Simulation summary

With r2SCAN, we obtain for RuHf₂Si₂ in P4/mbm a calculated bandgap energy of 0.00 eV.
Calculations on MnKCl₃ in P2₁/m with HISS (remark: not the ground state) yield a magnetic moment of 1.00 μB per atom.
Calculations on La₂PoH₄ in R3̄m with HSEsol yield a calculated widest band gap in the vicinity of the Fermi level of 2.056 eV and a calculated E_LUMO − E_HOMO of 2.056 eV.
With PBEsol, we obtain for a neutral silicon-on-copper antisite (SiCu) (next to 8 Cu and 2 Si) in Cu₁₁CaSi in P1̄ (26-atom cell) a DOS within ~0.4 eV of EF of 0.331 states/eV per atom.
Calculations on a neutral vacancy on the selenium sublattice (VSe) (site 2 of 4) in ordered PtS₀.₂Se₀.₈Te in P3m1 (45-atom cell, from the pure elements) with HSE06 (remark: doubtful: it includes the strain energy of another functional's geometry) yield an E_form of 0.89 eV.
Calculations on a two-dimensional structure of TlCl₂Br in Cm (2 layers) with LDA (remark: doubtful) yield an electron affinity χ of 5.62 eV.
Calculations on the (001) TlAt surface in Fm3̄m (7.0 Å film) with PBEsol+SOC yield a surface energy per unit area of 0.09 J/m2.
With HSEsol, we obtain for the (110) BiAuSr surface in F4̄3m (12.5 Å film) a calculated minimum direct band gap of 0.373 eV.
Calculations on the (101̄1) RaAs₂O₆ surface in P3̄1m (10.4 Å film) with HSE06 yield a ⟨dNN⟩ of 1.890 Å, a distance between the top and bottom atomic planes of the slab of 9.308 Å and a shortest interatomic contact of 1.668 Å.
Calculations on Zn8SeTe7 in P3m1 with LDA yield a calculated widest band gap in the vicinity of the Fermi level of 0.615 eV and a calculated E_LUMO − E_HOMO of 0.615 eV.
Calculations on a neutral W vacancy (site 2 of 2) in Ta2W2S3Se5 in P3m1 (48-atom cell) with r2SCAN+rVV10 yield a mean outward displacement of first-shell atoms from the defect site of 0.036 Å and a largest displacement of a host atom of 0.133 Å.
Calculations on the (010) surface of Au5Sn2Sb2 in C2/m (4.4 Å film) with HSE06 (remark: doubtful: the cells may differ in a second way, such as a distortion that only some of them made, so their differences needn't come from the stated change) yield a workfunction of 4.79 eV.
Calculations on Te substituting for Se (site 4 of 4) in Mo2RuSe4 in P-1 (1 in 16) with r2SCAN yield a calculated widest band gap in the vicinity of the Fermi level of 0.585 eV and a calculated E_LUMO − E_HOMO of 0.585 eV. Measurements on undoped Mo2RuSe4 (Chevrel phase, R-3) find a band gap of 1.3 eV.
With BEEF-vdW, we obtain for the (101̄0) Ga₂PtMg₆ surface in P6̄2m (6.7 Å film) (remark: doubtful) a DOS within ~0.2 eV of EF of 0.551 states/eV per atom.
With LDA, we obtain for a lead dopant on a silver site (PbAg) (next to 8 Ag, 3 Mg and 1 Y) in Ag₆YMg in C2/m (4.17% Pb) a DOS within ~0.4 eV of EF of 0.369 states/eV per atom.
With LDA, we obtain for NbO₂I in Pnma (remark: doubtful: it includes the strain energy of another functional's geometry) a formation energy per atom of -2.44 eV atom⁻¹.